| crystal | case | theory | remark | r_min(S–Co) measured from the solute [Å] | r_min(S–Si) measured from the solute [Å] | r_min(S–C) measured from the solute [Å] | net Bader charge of the S solute [e] | Voronoi cell volume of the S solute [Å³] |
|---|---|---|---|---|---|---|---|---|
| S substituting for Co at the coincidence interface of B20 CoSi(001) with two sheets of graphene | most stable site, one solute atom per 0.77 nm², matched at 4:15 surface cells, rotated by 15°, graphene strained by 0.8% and -3% | r2SCAN+rVV10 | an idealized interface, with no sites tried inside the graphene; may not be fully relaxed; the host has moments that may be an artifact; the interface was relaxed in a higher electronic state | 2.19 | 2.22 | 2.83 | -1.13 | 18.4 |